Simulation summary

crystal	symmetry	system	method	minimum Ar-C distance [angstrom]	minimum Ar-Ta distance [angstrom]	distance from Ar to the nearest ideal C lattice site [angstrom]
TaC	No. 225	argon diffusing interstitially, at rest Ar takes a site of C and pushes that atom out, at the highest saddle for diffusion in three dimensions, Ar next to 4 C and 4 Ta	r2SCAN	2.08	2.27	1.50